First-principles data

According to PBE+D3(BJ), trigonal SnZr₂MoS₈ (tin zirconium molybdenum sulfide) (P3m1) has a mean density of states in a window of roughly ±0.4 eV centred on EF of 0.249 states/eV per atom.

At the r²SCAN level, orthorhombic InCuO (indium copper oxide) (Aem2) (-0.5% axial strain in the [100] direction) shows a mean density of states in a window of roughly ±0.4 eV centred on EF of 0.162 states/eV per atom.